First-principles data

With RPBE//rev-vdW-DF2, we obtain for COH(ads) on Al3Ti(110) with Al termination (remark: the same calculation in rev-vdW-DF2 missed its lab check) a ΔE_f (vs. CH4(g), H2O(g), H2(g)) of 2.73 eV.